First-principles data

ordered TaSi₀.₇₅Ge₀.₂₅S (space group I4̄2m, #121); rVV10; mean density of states in a window of roughly ±0.4 eV centred on EF: 0.425 states/eV per atom; Voigt–Reuss–Hill shear modulus: 62.33 GPa; modulus of elasticity (Hill average): 159.7 GPa; elastic stiffness coefficient c11: 272.3 GPa; elastic stiffness coefficient c12: 69.96 GPa; elastic stiffness coefficient c13: 98.33 GPa
Cd3HgTl4Cl4 (space group I-42m); hybrid DFT (HSE06); mean density of states in a window of roughly ±0.4 eV centred on EF: 0.092 states/eV per atom; E_mix (ref. HgTlCl and CdTlCl, both P4/nmm): -2.459 meV/atom
Mn2 Ni9 Pt1 (space group P3̄m1, #164); hybrid DFT (HSE06); mean density of states in a window of roughly ±0.4 eV centred on EF: 0.319 states/eV per atom; near-EF spin polarization: -42.61 %; maximum atom-resolved spin moment: 4.092 Bohr magnetons; E_mix (ref. MnNi₃ and PtNi₃, both Pm3̄m): 19.87 meV/atom
AlIn3Te8 (space group C2/m), on the lattice of AlIn3Se8; DFT-LDA; mean density of states in a window of roughly ±0.4 eV centred on EF: 0.507 states/eV per atom
Hg6 In3 Nb2 Ta1 (space group Cmmm, #65); optB88-vdW; mean density of states in a window of roughly ±0.4 eV centred on EF: 0.557 states/eV per atom
ordered FeCo₂Al₀.₅Ga₀.₅C (space group I4/mmm, #139); DFT-LDA; mean density of states in a window of roughly ±0.4 eV centred on EF: 1.026 states/eV per atom; near-EF spin polarization: -15.61 %; maximum atom-resolved spin moment: 0.319 Bohr magnetons
Au1 Cu1 In4 Sc6 (space group I4/mmm, #139); DFT-LDA; mean density of states in a window of roughly ±0.4 eV centred on EF: 0.870 states/eV per atom
TaVCu6Zn4 (space group I4/mmm), at 20 GPa; hybrid DFT (HSE06) (remark: doubtful: it relaxed to a cell whose proportions differ from the given one's by over 8%); mean density of states in a window of roughly ±0.4 eV centred on EF: 0.325 states/eV per atom
Ta4Nb3 (space group P6/mmm); AM05; mean density of states in a window of roughly ±0.4 eV centred on EF: 0.988 states/eV per atom
FeMn4 (space group I4/m), at 12 GPa; MS-B86bl; mean density of states in a window of roughly ±0.4 eV centred on EF: 0.933 states/eV per atom; maximum atom-resolved spin moment: 1.870 Bohr magnetons
C3 Hf1 V1 W1 (space group P3̄m1, #164); TM; mean density of states in a window of roughly ±0.4 eV centred on EF: 0.401 states/eV per atom
ordered Ta₀.₅Nb₀.₅Co₃Al₂ (space group I4/mmm, #139), -0.75% biaxial strain in the (001) plane; DFT (r2SCAN); mean density of states in a window of roughly ±0.4 eV centred on EF: 0.479 states/eV per atom; strain energy Es: 1.698 meV/atom; direction-averaged in-plane stress σip (positive for tension): -2.896 GPa
As2 P1 S3 Sc6 (space group C2/m, #12); LDA (VWN); mean density of states in a window of roughly ±0.4 eV centred on EF: 0.408 states/eV per atom
ordered Hf₀.₅Ti₀.₅N (space group R3̄m, #166); WC; mean density of states in a window of roughly ±0.4 eV centred on EF: 0.392 states/eV per atom
Ge1 Ir1 (space group Pnma, #62); hybrid DFT (HSE06); mean density of states in a window of roughly ±0.4 eV centred on EF: 0.385 states/eV per atom
ordered BaSr₀.₅Ca₃.₅Zn (space group I4mm, #107), on the lattice of Ba2SrCa7Mg2; DFT (r2SCAN); mean density of states in a window of roughly ±0.4 eV centred on EF: 1.060 states/eV per atom
ordered VMo₀.₇₅W₀.₂₅ (space group Fmmm, #69); DFT (PBEsol); mean density of states in a window of roughly ±0.4 eV centred on EF: 0.910 states/eV per atom; Voigt–Reuss–Hill shear modulus: 84.53 GPa; modulus of elasticity (Hill average): 227.4 GPa; maximum zone-centre phonon frequency ω_max of the modelled cell: 312.4 1/cm; E_mix (ref. VMo and VW, both Cmmm): 0.481 meV/atom; Poisson's ratio (Voigt–Reuss–Hill average): 0.345
Ag1 Ca1 La1 Mg1 (space group Imm2, #44); DFT-LDA; mean density of states in a window of roughly ±0.4 eV centred on EF: 0.819 states/eV per atom
ordered Hf₀.₅Zr₀.₅Pt₂Ni (space group I4/mmm, #139); LAK; mean density of states in a window of roughly ±0.4 eV centred on EF: 0.286 states/eV per atom
CuAu3In8 (space group Pm-3m); WC; mean density of states in a window of roughly ±0.4 eV centred on EF: 0.324 states/eV per atom
Nb5TiCN5 (space group P3m1); WC; mean density of states in a window of roughly ±0.4 eV centred on EF: 0.430 states/eV per atom
BaSrMg4Ag6 (space group P6/mmm); hybrid DFT (HSE06); mean density of states in a window of roughly ±0.4 eV centred on EF: 0.401 states/eV per atom
ordered Mg₀.₆Zn₀.₁Cd₀.₃ (space group Cm, #8); DFT-LDA; mean density of states in a window of roughly ±0.4 eV centred on EF: 0.323 states/eV per atom
inverse perovskite La₃InN; hybrid DFT (HSE06); mean density of states in a window of roughly ±0.4 eV centred on EF: 0.378 states/eV per atom; maximum zone-centre phonon frequency ω_max of the modelled cell: 337.6 1/cm